First-principles data

Formula & Symmetry & Case & Method & Remark & Result \\
\hline
Zr2MoAu & P4/mmm & neutral Mo vacancy, 32-atom cell & HSE & - & DOS near E$_F$ (about ±0.4 eV) 0.619 states/eV per atom \\
rhombohedral MoScO$_2$ & R$\bar{3}$m & (11$\bar{2}$0)-oriented surface, 4.5 Å thick & HSE & doubtful: it includes the strain energy of another functional's geometry & surface formation energy 0.7 J/m^2 \\
trigonal Ga$_2$Ni$_2$ScLa & P$\bar{3}$m1 & (10$\bar{1}$0)-oriented surface, 11.0 Å thick & SOGGA & doubtful: it includes the strain energy of another functional's geometry & surface formation energy 1.8 J/m^2 \\
BaSr2Al2SnO9 & P-3m1 & - & MS-B86bl & - & cell volume per atom 12 Å³/atom \\
monoclinic HgPb$_2$S$_2$I$_2$ & C2/m & neutral lead-on-mercury antisite (Pb$_\text{Hg}$), supercell size: 35 atoms, reference: pure elements & r²SCAN & doubtful: it includes the strain energy of another functional's geometry & energy of formation -0.1 eV \\
tetragonal Pt$_3$Mg$_5$ & I4/mcm & (101)-oriented surface, 4.7 Å thick & HSE & - & work function 3.7 eV \\
tetragonal AgCuPt$_3$W & I4/mmm & - & GGA-PBEsol & - & DOS near E$_F$ (about ±0.4 eV) 0.631 states/eV per atom; mixing energy relative to WPt$_3$Cu$_2$ and WPt$_3$Ag$_2$ in the P4/mmm structure 29.33 meV atom⁻¹ \\
hexagonal CuCaSb & P6$_3$/mmc & (11$\bar{2}$0)-oriented surface, 8.8 Å thick & HSE03+SOC & - & VBM depth below vacuum 4.1 eV \\